According to DD-PBE0 on HSE06 geometries, B on Si's site next to Mg on Si's site in alpha-quartz SiO2 in P3221 (charge 0, spin 1/2, about C1 symmetry, nucleus: O with 1 O at 1.33 Å and 1 Si at 1.72 Å, 1.33 Å from the atom with the most spin) has an isotropic ¹⁷O hyperfine constant A_iso of -42.6 MHz, an anisotropic ¹⁷O hyperfine coupling constant b (A∥ = a + 2b) of -58.6 MHz, a ¹⁷O C_Q of -14.3 MHz and a spin density integrated over the atom's Voronoi cell of 0.301 electrons.